{"formula": "Rb2MnHgCl6", "sg": "No. 225", "case": "(100) surface plane, 10.8 Å film", "xc": "HSE06", "remark": "not the ground state", "surface energy [J/m²]": 0.18}
{"formula": "CdInSbS", "sg": "No. 160", "case": "(11-20) surface plane, 8.8 Å film", "xc": "HSE06", "remark": "doubtful: it includes the strain energy of another functional's geometry", "surface energy [J/m²]": 0.29}
{"formula": "LiMgPdSn-type CrFeCoGe", "case": "(110) surface plane, 6.0 Å film", "xc": "PBEsol", "remark": "doubtful", "surface energy [J/m²]": 2.19}
{"formula": "MoGaO4", "sg": "No. 109", "case": "(110) surface plane, 9.2 Å film", "xc": "PET-OMat-S (machine-learned potential)", "surface energy [J/m²]": 0.93}
{"formula": "Sr6InAl", "sg": "No. 139", "case": "(100) surface plane, 5.7 Å film", "xc": "PET-OMat-S (machine-learned potential)", "surface energy [J/m²]": 0.34}
{"formula": "Cu2GeSe3", "sg": "No. 36", "case": "(100) surface plane, 11.7 Å film", "xc": "r²SCAN+D3(BJ)-ATM", "surface energy [J/m²]": 0.38}
{"formula": "Rb2SrSnTe4", "sg": "No. 121", "case": "(001) surface plane, 8.0 Å film", "xc": "HSE06", "surface energy [J/m²]": 0.41}
{"formula": "Pd4Au5", "sg": "No. 139", "case": "(100) surface plane, 8.5 Å film", "xc": "r2SCAN", "surface energy [J/m²]": 1.57}